Within rev-vdW-DF2, SiI₃CH₃(ads) on Cu(111) (remark: this method missed its lab check on binding energies) is found to have a harmonic Gibbs free energy of adsorption at 10 Pa and 200 °C of 0.44 eV, a harmonic Gibbs free energy of adsorption at 10 Pa and 300 °C of 0.70 eV and a harmonic Gibbs free energy of adsorption at 10 Pa and 400 °C of 0.96 eV.

CH₃C(CH₃)NH(ads) on W(110) was studied in optB88-vdW//rev-vdW-DF2 (remark: the same calculation in rev-vdW-DF2 missed its lab check on binding energies), where its harmonic Gibbs free energy of adsorption at 10 Pa and 200 °C equals -0.86 eV, its harmonic Gibbs free energy of adsorption at 10 Pa and 300 °C equals -0.57 eV and its harmonic Gibbs free energy of adsorption at 10 Pa and 400 °C equals -0.28 eV.

Within RPBE//rev-vdW-DF2, RuF₄(ads) on Ru(0001) (remark: the same calculation in rev-vdW-DF2 missed its lab check on binding energies; some starts fell apart, so it may be short-lived) is found to have a harmonic Gibbs free energy of adsorption at 10 Pa and 200 °C of -0.99 eV, a harmonic Gibbs free energy of adsorption at 10 Pa and 300 °C of -0.70 eV and a harmonic Gibbs free energy of adsorption at 10 Pa and 400 °C of -0.42 eV.

CH₃I adsorbed on IrAl(110) exposing both Al and Ir atoms was studied in optB88-vdW//rev-vdW-DF2 (remark: the same calculation in rev-vdW-DF2 missed its lab check on binding energies), where its harmonic Gibbs free energy of adsorption at 10 Pa and 200 °C equals 0.24 eV, its harmonic Gibbs free energy of adsorption at 10 Pa and 300 °C equals 0.46 eV and its harmonic Gibbs free energy of adsorption at 10 Pa and 400 °C equals 0.68 eV.